First-principles data

According to phonons alone in r2SCAN, at 300 K, TiNbTc2 in Fm-3m has an electron λ$_{mfp}$(300 K) of 8.9 nm and a resistivity due to electron-phonon scattering at 300 K of 10.10 μΩ·cm.
At the r²SCAN level, Al$_{3}$Ho$_{4}$Li in I4/mmm shows a r2SCAN square-wire resistivity ρ (w = 8 nm, T = 300 K, any SOC correction included) of 65.4 μΩ·cm, a τ$_{Drude}$ (300 K, r2SCAN, SOC-corrected where applicable) of 19.0 fs, an electrical resistivity due to phonon scattering at 77 K in the Ziman approximation, using r2SCAN with any correction for spin-orbit interaction of 11.26 μΩ·cm, a plasma frequency (r2SCAN, with any SOC correction) of 2.05 eV, a phonon-limited TCR at 300 K (r2SCAN, including any SOC correction) of 0.358 % per K and a ρ$_{max}$/ρ$_{min}$ over crystal directions of 2.07.
At the Boltzmann equation in the hybrid HSE06 level, La2TiO5 in Pnma (temperature: 300) shows an average phonon linewidth-to-frequency ratio at 300 K from the Boltzmann transport equation with HSE06 of 4.04 % and a relative weight of the Wigner coherence term in κ$_{lat}$ at 300 K (BTE with the HSE06 hybrid functional) of 18.29 %.
According to linear response in r2SCAN, GaZr$_{4}$P in P4/mcc has an electron-phonon coupling constant of 0.32.
According to r²SCAN, AlPdSc$_{2}$ in Fm-3m has an E$_{f}$ of -0.65 eV atom⁻¹.
According to HSE06, LaBN$_{2}$ in P-1 has a computed energy band gap of 3.25 eV.
According to r2SCAN+rVV10, Li2SiSe3 in Cc has a computed energy band gap of 3.05 eV.
At the r²SCAN level, AlSc$_{2}$Si$_{2}$ in P4/mbm shows an unscreened plasma frequency ω$_{p}$ from the r²SCAN functional of 3.33 eV, a 300 K resistivity of 8-nm-wide square nanowires calculated with the r²SCAN functional of 45.3 μΩ·cm, a ρ$_{ph}$(77 K) from Ziman's resistivity formula of 2.36 μΩ·cm, a Drude mean free time of electrons at 300 K from the r2SCAN functional of 16.5 fs, a r2SCAN phonon-limited TCR at 300 K of 0.408 % per K and a resistivity anisotropy ρ$_{max}$/ρ$_{min}$ (r2SCAN) of 1.20.